DFT results

Q: What does PET-MAD-S 1.6 (machine-learned potential) give for Ti3Nb2ZrGe2Si [Amm2]?
A: The Voigt–Reuss–Hill shear modulus is 81.22 GPa, the Young's modulus (Voigt–Reuss–Hill average) is 204.5 GPa, the largest normal-mode wavenumber at the simulation cell's Brillouin-zone center is 443.5 1/cm, the mixing energy relative to Zr3Ti3Ge2Si and Nb3Ti3Ge2Si in the P-62m structure is 5.955 meV per atom, the νH is 0.259 and the longitudinal sound speed in the polycrystalline material is 6.185 km s⁻¹.

Q: What does PET-OMat-S (machine-learned potential) give for Al4InSb5 [I-4]?
A: The Voigt–Reuss–Hill shear modulus is 25.62 GPa, the Young's modulus (Voigt–Reuss–Hill average) is 64.77 GPa, the C11 is 74.42 GPa, the C12 is 28.41 GPa, the C13 is 34.20 GPa and the C33 is 68.91 GPa.

Task: estimate the PET-MAD-S 1.6 (machine-learned potential) result for HgCd2S2Se [Imm2].
Answer: Voigt–Reuss–Hill shear modulus 13.87 GPa, Young's modulus (Voigt–Reuss–Hill average) 38.37 GPa, νH 0.383, longitudinal sound speed in the polycrystalline material 3.529 km s⁻¹, speed of sound (shear waves, polycrystal) 1.536 km s⁻¹ and Debye temperature (elastic) 172.7 K

Task: estimate the GFN1-xTB (tight binding) result for Al2PAs [P4/mmm].
Answer: Voigt–Reuss–Hill shear modulus 41.90 GPa, Young's modulus (Voigt–Reuss–Hill average) 108.7 GPa, C11 144.7 GPa, C12 83.63 GPa, C13 39.07 GPa and C33 189.2 GPa